DFT results

| Formula | Symmetry | System | Functional | Result |
|---|---|---|---|---|
| HgZnSSe | R3m | -1.5% biaxial strain in the (0001) plane | DFT-PBEsol | a-axis length 4.008 Å; c-axis lattice parameter 20.21 Å; crystal density 6.680 g/cm³; avg. NN distance r_NN 2.393 Å; minimum first-shell distance around Se 2.449 Å; maximum distance from Se to its first-shell neighbors 2.618 Å |
| ZrMoC2 | P4/mmm | +1.5% isotropic strain within the (001) plane | DFT-r2SCAN | a-axis length 3.260 Å; c-axis lattice parameter 4.466 Å; crystal density 7.390 g/cm³; avg. NN distance r_NN 2.233 Å; minimum first-shell distance around C 2.233 Å; maximum distance from C to its first-shell neighbors 2.305 Å |
| InAlPSb | Pm | - | DFT (LDA) | a-axis length 7.305 Å; lattice constant b 4.213 Å; c-axis lattice parameter 7.306 Å; crystal density 4.618 g/cm³; avg. NN distance r_NN 2.502 Å; interaxial angle β in the conventional cell 109.6 ° |
| ordered Zr0.25Ti0.75Si2 | C222 | - | DFT-PBEsol | a-axis length 8.302 Å; lattice constant b 8.634 Å; c-axis lattice parameter 4.841 Å; crystal density 4.398 g/cm³; avg. NN distance r_NN 2.544 Å; minimum first-shell distance around Si 2.515 Å |